First-principles data

gaseous V(NtBu)F3, name: (tert-butylimido)trifluorovanadium | ωB97M-V//ωB97X-D3(BJ) | V(3d) character of the attached electron's orbital at the anion's equilibrium geometry 75 % | F(2p) character of the attached electron's orbital at the anion's equilibrium geometry 14 % | weight of the relaxed anion's excess-electron orbital outside the span of the occupied free-atom shells 6 % | RMS radius of the excess-electron orbital in the relaxed anion 1.1 Å